PBEsol+D3(BJ) gives a neutral Be monovacancy (VBe) in BeCdSSe (space group No. 156) (36-atom cell, from the pure elements) (remark: doubtful: it includes the strain energy of another functional's geometry) a formation energy of 1.88 eV. optB88-vdW gives a freestanding sheet of ZrPt2Se5Te (space group No. 8) (1 layer) (remark: doubtful) an electron affinity of 4.49 eV. BEEF-vdW gives Sr2CaNi7B2 (space group No. 12) a D(E) averaged from about 0.4 eV below to about 0.4 eV above EF of 0.388 states/eV per atom. AM05+U predicts that Bi substituting for Zn (site 2 of 6) in CdZn6S7 (space group R3m) (1 in 18) has a net spin magnetization integrated over the cell of 1 Bohr magnetons and a highest spin moment of any atom of 0.421 Bohr magnetons.